| formula | symmetry | system | functional | long-wave refractive index by independent particles | long-wave birefringence by independent particles |
|---|---|---|---|---|---|
| Br3 In1 Tl2 | Cmcm, no. 63 | gap: HSE06, wavelength: 490, thickness: 500 | r2SCAN+rVV10 with independent particles and HSE06's gap, at long wavelengths | 2.44 | 0.144 |
| hexagonal Na3P | P63/mmc | gap: HSE06, wavelength: 589, thickness: 500 | r2SCAN with independent particles and HSE06's gap, at long wavelengths | 2.54 | 0.074 |